Simulation summary

HSE06 ΔSCF on r²SCAN geometries predicts that a random atom in amorphous indium-zinc oxide (1:2 In:Zn) (free of defects) (remark: not checked against measurements; a learned potential made the glass) has a 1σ width of the Zn 2p core-level shift (CLS) distribution for 14 sites of 0.23 eV, a Zn 2p XPS binding-energy shift from the element's average in the defect-free film (mean over the 9 sites 4-fold coordinated by O) of 0.07 eV and a Zn 2p XPS binding-energy shift from the element's average in the defect-free film (mean over the 3 sites 5-fold coordinated by O) of -0.05 eV.
r²SCAN ΔSCF gives the metal atom (of those within 4 Å) whose 1s level changes most at interstitial H (charge +1) in amorphous multicomponent oxide with In, Ga and Zn cations in a mole ratio of 2:1:3 (remark: not checked against measurements; a learned potential made the glass; most sites include a lasting rearrangement of the glass) a 1σ width of the Zn 2p core-level shift (CLS) distribution for the 13 sites where that species is Zn of 0.20 eV.
LAK ΔSCF on r²SCAN geometries predicts that the metal atom (of those within 4 Å) whose 1s level changes most at an O vacancy (charge +2) in amorphous gallium-zinc oxide (1:1 Ga:Zn) (remark: not checked against measurements; a learned potential made the glass; most sites include a lasting rearrangement of the glass) has a 1σ width of the Zn 2p core-level shift (CLS) distribution for the 27 sites where that species is Zn of 0.46 eV.